DFT results

[DFT-HSE06] Si2CN4 (space group Pc), vanadium atom occupying a Si lattice site, 1 out of 8: calculated largest gap near E_F = 2.514 eV, calculated E_LUMO − E_HOMO = 2.514 eV, M_tot per cell = 1 μB
[r2SCAN+SOC] In2Ga2AlN5 (space group Cm): calculated largest gap near E_F = 1.173 eV, calculated E_LUMO − E_HOMO = 1.173 eV
[sX-LDA] Ga2BN3 (space group Imm2), Ga(B)^{0}, supercell of 30 atoms: calculated largest gap near E_F = 3.716 eV, calculated E_LUMO − E_HOMO = 3.716 eV
[DD-RSH-CAM] Ca2RbCl5 (space group Immm): calculated largest gap near E_F = 8.153 eV, calculated E_LUMO − E_HOMO = 8.153 eV
[PBE0] perovskite TaKO3: calculated largest gap near E_F = 4.232 eV, calculated E_LUMO − E_HOMO = 4.232 eV [experiment: band gap 3.5 eV (perovskite, approximate)]
[HSE06+D3(BJ)] cinnabar-type HgSe, C(Se), 1 out of 12: calculated largest gap near E_F = 0.932 eV, calculated E_LUMO − E_HOMO = 0.000 eV [experiment: undoped HgSe (F-43m): band gap 0.0 eV (zero-gap material)]
[DFT-HSE06] stannite HgCu2SiTe4 (space group I-42m), Zn(Hg), 1 out of 5: calculated largest gap near E_F = 0.964 eV, calculated E_LUMO − E_HOMO = 0.964 eV
[DFT-HSE06] ordered Hg0.6Zn0.4Se0.2Te0.8 (space group Imm2), V(Hg)^{0} (site 2 of 3), supercell of 30 atoms (remark: doubtful: the run may have ended in a false, metastable or unconverged electronic or spin state): calculated largest gap near E_F = 0.758 eV, calculated E_LUMO − E_HOMO = 0.000 eV